First-principles data

When tantalum substituted on the Al sublattice at the symmetric (101)[010] tilt grain boundary in θ-CuAl2 (GB solute coverage = 4.34 atoms nm⁻²) is calculated with r²SCAN (remark: a lower structure of the clean boundary exists), the shortest Ta–Cu interatomic distance is 2.75 Å, the shortest Ta–Al interatomic distance is 2.78 Å and the Δδn (normal expansion, relative to clean GB) is 0.02 Å. When Ta at the Σ11 STGB (boundary plane (113), tilt axis [1-10]) in fcc Cu (substitutional solute on the Cu site, 4.72 atoms nm⁻²) is calculated with r²SCAN, the shortest Ta–Cu interatomic distance is 2.54 Å, the net atomic charge of the Ta solute from Bader analysis is 1.18 e and the Δδn (normal expansion, relative to clean GB) is 0.23 Å.